First-principles data

Within mBEEF, CsMg4SbBi2 [P4/mmm] is found to have a harmonic average of the effective mass of holes over crystal directions of 0.285 mₑ. Within r2SCAN, intermetallic LuZn4 [I4/mmm] is found to have a density of electronic states g(E) within roughly 0.2 eV on either side of the Fermi level of 0.231 states/eV per atom, an isotropic shear modulus μ (Hill approximation) of 29.18 GPa, a Hill Young's modulus EH of 78.47 GPa, a ν_VRH of 0.344, a polycrystalline longitudinal sound velocity of 3.745 km/s and a transverse acoustic velocity vT in polycrystalline form of 1.825 km/s. SbPSe [P4/nmm] was studied in HSE06+D3(BJ) (remark: doubtful), where its density of electronic states g(E) within roughly 0.2 eV on either side of the Fermi level equals 0.359 states/eV per atom. A sheet of ScGeBiTe4 was studied in mTASK, where its electron effective mass equals 0.58 mₑ.